According to DFT-HSE06, Pd_Mo in free-standing monolayer 2H-MoTe$_{2}$ (remark: r2SCAN+rVV10 and HSE06 give different structures; such sites, shapes and spins missed their lab check) has a separation between the Pd atom and its closest neighbour, Te, for q = +1 of 2.64 Å and a net atomic charge of Pd from Bader analysis, charge state +1 of -0.30 e.